Calculated properties

(2×2) phase of fcc-site O on Ir(111) at 1/4 ML coverage, surface Ir atom (bonded to 9 Ir, and to N of the adsorbate; 1.2 Å below the adsorbate-free surface's top heavy atom) beside adsorbed atomic N, coverage = 0.98/nm2 by RPBE ΔSCF on r2SCAN+rVV10 geometries → Ir 4f7/2 BE (vs. E_F, one-point calibration to experiment) 60.57 eV, ΔE_B(Ir 4f7/2) relative to the substrate line -0.24 eV